According to PET-OMat-S (machine-learned potential), AlAgNiCo (space group Pmm2, no. 25) has a VRH shear modulus G of 41.98 GPa, a Hill-averaged Young's modulus of 113.8 GPa, a VRH Poisson's ratio of 0.355, a v$_{L}$ (polycrystal) of 4.867 km/s, a S-wave velocity of the polycrystalline material of 2.305 km/s and a Debye temperature Θ$_{D}$ from the average sound velocity of 326.2 K.